Task: estimate the WC result for V substituting for Ti in pyrochlore La2Ti2O7 in Fd-3m (1 in 8) (remark: doubtful: it includes the strain energy of another functional's geometry).
Answer: energy of substitution 2.61 eV

Q: What does GGA-PBE give for Mg2Zn2SnGe3O12 in R3?
A: The electron band mass is 0.26 m_0.